[r2SCAN with HSE06 band edges] tetragonal Al2CS (I-42d), N dopant on a S site (remark: further charges may be stable): N_unpaired (q = 0) = 1, N_unpaired (q = -1) = 0.00
[r2SCAN with HSE06 band edges] MgHf2O5 (Cmcm), Cl on O's site, site 4c at 0 0.77 0.25 (remark: further charges may be stable): N_unpaired (q = +1) = 0.00, N_unpaired (q = 0) = 1, N_unpaired (q = -1) = 0.00
[r2SCAN with HSE06 band edges] hexagonal Ba3(BO3)P (P6_3/mmc), C dopant on a P site: N_unpaired (q = +2) = 3, N_unpaired (q = +1) = 2, N_unpaired (q = 0) = 1, N_unpaired (q = -1) = 0.00
[r2SCAN with HSE06 band edges] SrZn2(AsO4)2 (P21/c), As vacancy, site 4e at 0.45 0.7 0.06: N_unpaired (q = -3) = 0.00, N_unpaired (q = -5) = 0.00
[r2SCAN with HSE06 band edges] HP2-silicon(IV) sulfide, As dopant on a Si site, site 4e at 0.2 0.13 0.66: N_unpaired (q = +1) = 0.00, N_unpaired (q = 0) = 1, N_unpaired (q = -1) = 0.00
[r2SCAN with HSE06 band edges] triclinic CaHfTi2O7 (P-1), Ca vacancy, site 2i at 0.0 0.25 0.01: N_unpaired (q = +4) = 0.00, N_unpaired (q = +2) = 2, N_unpaired (q = +1) = 1, N_unpaired (q = 0) = 0.00, N_unpaired (q = -2) = 0.00
[r2SCAN+rVV10 with HSE06 band edges] tetragonal GeS2 (germanium disulphide) (P4_2/nmc), Sb dopant on a Ge site: N_unpaired (q = +1) = 0.00, N_unpaired (q = 0) = 1, N_unpaired (q = -1) = 0.00
[r2SCAN with HSE06 band edges] Ta9VO25 (I-4), O vacancy, site 8g at 0.18 0.78 0.01 (remark: further charges may be stable): N_unpaired (q = +2) = 0.00, N_unpaired (q = +1) = 1
[r2SCAN+rVV10 with HSE06 band edges] Ba2TeSe2 (I4/mmm), P on Se's site: N_unpaired (q = +1) = 2, N_unpaired (q = 0) = 1, N_unpaired (q = -1) = 0.00
[r2SCAN+rVV10 with HSE06 band edges] 2H-SnS2 (P-3m1), interstitial Sn (remark: further charges may be stable): N_unpaired (q = +4) = 0.00, N_unpaired (q = +3) = 1, N_unpaired (q = +2) = 0.00, N_unpaired (q = 0) = 0.00
[r2SCAN+rVV10 with HSE06 band edges] monoclinic PtN2S2 (C2/m), Si dopant on a N site: N_unpaired (q = +1) = 0.00, N_unpaired (q = 0) = 1, N_unpaired (q = -1) = 0.00
[r2SCAN with HSE06 band edges] orthorhombic Sc2W3O12 (scandium tungstate) (Pbcn), interstitial O (remark: further charges may be stable): N_unpaired (q = +1) = 1, N_unpaired (q = 0) = 0.00, N_unpaired (q = -2) = 0.00